LDA gives PtPdSi2 (Pmn21) an average DOS within approximately ±0.2 eV of the Fermi level of 0.227 states/eV per atom.

r2SCAN gives MnP-type chromium phosphide (Pnma) an average DOS within approximately ±0.2 eV of the Fermi level of 0.730 states/eV per atom.

PBE predicts that trigonal NiCuIn (P3m1) has an average DOS within approximately ±0.2 eV of the Fermi level of 0.515 states/eV per atom and an average electron speed at the Fermi level of 5.720 10⁵ m/s.

PBEsol predicts that a (010) slab of FeB-type YNi (Pnma) (4.1 Å thick layer) (remark: doubtful) has an average DOS within approximately ±0.2 eV of the Fermi level of 0.462 states/eV per atom.

LDA gives the (001) surface of Co2NiCu2 (Immm) (18.6 Å film) an average DOS within approximately ±0.2 eV of the Fermi level of 1.192 states/eV per atom, a spin polarization near E_F of -63.50 % and a maximum local spin moment of 1.746 μB.

PBE gives a (110) slab of tetragonal Ru2PtNi (P4mm) (5.7 Å thick layer) an average DOS within approximately ±0.2 eV of the Fermi level of 1.269 states/eV per atom.

PBEsol predicts that a film with its surfaces parallel to the (110) planes of LaCd (thickness ~11 Å, Hg replacing the outermost Cd atoms) has an average DOS within approximately ±0.2 eV of the Fermi level of 1.124 states/eV per atom.

PBEsol gives orthorhombic HfWO4 (Cmmm) an average DOS within approximately ±0.2 eV of the Fermi level of 0.704 states/eV per atom, a shear modulus (VRH average) of 80.28 GPa, a modulus of elasticity (Hill average) of 217.7 GPa, a Poisson's ratio ν_H in the Hill approximation of 0.356, a longitudinal sound velocity v_l (polycrystalline) of 6.001 km s⁻¹ and a v_t (polycrystal) of 2.840 km s⁻¹.

PBEsol+D3(BJ) predicts that monoclinic AgAl (P2/m) has an average DOS within approximately ±0.2 eV of the Fermi level of 0.335 states/eV per atom.

WC predicts that hexagonal SiC (silicon carbide) (P6_3/mmc) has an average DOS within approximately ±0.2 eV of the Fermi level of 0.115 states/eV per atom.

r2SCAN gives a (110) slab of CuAu-type NaBi (14.4 Å thick layer) an average DOS within approximately ±0.2 eV of the Fermi level of 0.421 states/eV per atom.

PBEsol gives layered LiMoO2 (R-3m) an average DOS within approximately ±0.2 eV of the Fermi level of 0.241 states/eV per atom and an average electron speed at the Fermi level of 6.639 10⁵ m/s.